Calculated properties

Q: What does DFT (r2SCAN) give for RbCuHfTe₃ [Pnma, No. 62] (temperature: 300, grain: 20)?
A: The κL,c(300 K) from DFT (r2SCAN) + phonon BTE is 0.33 W/m·K.

Task: estimate the DFT (r2SCAN) result for half-Heusler ZrIrAs.
Answer: κ_lat along the a axis at 300 K from the phonon Boltzmann equation in r2SCAN 12.48 W/m·K, κL along b at 300 K (r2SCAN, phonon BTE) 12.48 W/m·K, κL,c(300 K) from DFT (r2SCAN) + phonon BTE 12.48 W/m·K, phonon MFP at 50% of cumulative κL at 300 K from the Boltzmann transport equation with r2SCAN 52.9 nm, isotopically pure average lattice thermal conductivity at 300 K (r2SCAN, BTE) 12.76 W/m·K and 4-phonon to total scattering rate ratio for heat-carrying modes (phonon BTE, r2SCAN, 300 K) 4.1 %

Task: estimate the anisotropic Eliashberg theory in r²SCAN result for Sc₂Rh₃In [P-3m1, No. 164].
Answer: r2SCAN superconducting critical temperature from the anisotropic Eliashberg equations with any spin–orbit coupling (SOC) correction applied 0.0 K

Q: What does r²SCAN+U give for Mn₅VO₈ [C2/m, No. 12]?
A: The magnetic moment per atom is 0.29 μ_B/atom.

Q: What does DFT (r2SCAN) give for Ti3PbO [Cmcm]?
A: The ΔHf is -1.16 eV/atom.

Q: What does DFT (r2SCAN) give for Zr₂Mn₃Ir [P6₃/mmc, No. 194]?
A: The shear modulus is 77 GPa and the elastic modulus is 190 GPa.

Task: estimate the DFT (r2SCAN) result for Zr3ZnO [Imma].
Answer: V/N 17.1 Å³/atom

Q: What does hybrid DFT (HSE06) give for GdI₂Br [C2/m, No. 12]?
A: The computed band-gap energy is 3.99 eV.

Q: What does hybrid DFT (HSE06) give for Cu₂CdSnSeS₃ [Cm, No. 8]?
A: The computed Eg (direct) is 0.99 eV.

Q: What does r²SCAN+U give for FePO4·H2O [C2/c]?
A: The largest atom-resolved magnetic moment is 3.99 μ_B, the spontaneous magnetization is 0.00 T and the FM stabilisation energy against the most favourable competing order is -22 meV per magnetic atom.

Q: What does hybrid DFT (HSE06) give for NaZn₂GaTe₄ [I-42m, No. 121]?
A: The computed band-gap energy is 1.98 eV.

Q: What does r²SCAN+rVV10 give for ordered CdTe₀.₅S₀.₅ [P-4m2, No. 115]?
A: The computed band-gap energy is 0.91 eV.

Task: estimate the DFT (r2SCAN) result for CsHoZnTe3 [Cmcm].
Answer: κ_lat along the a axis at 300 K from the phonon Boltzmann equation in r2SCAN 1.48 W/m·K, κL along b at 300 K (r2SCAN, phonon BTE) 0.35 W/m·K, κL,c(300 K) from DFT (r2SCAN) + phonon BTE 0.85 W/m·K, phonon MFP at 50% of cumulative κL at 300 K from the Boltzmann transport equation with r2SCAN 12.5 nm, isotopically pure average lattice thermal conductivity at 300 K (r2SCAN, BTE) 0.90 W/m·K and 4-phonon to total scattering rate ratio for heat-carrying modes (phonon BTE, r2SCAN, 300 K) 14.8 %

Task: estimate the DFT (r2SCAN) result for Ta₂Nb₃Mo₂(10-14) surface [R-3m, No. 166].
Answer: surface energy 2.83 J m⁻²

Task: estimate the DFT (r2SCAN) result for Ba₂Lu₂O₅(211) surface [Ima2, No. 46].
Answer: surface energy 0.98 J m⁻²

Q: What does DFT (r2SCAN) give for YGeO [P4/nmm, No. 129]?
A: The magnetic moment per atom is 0.00 μ_B/atom.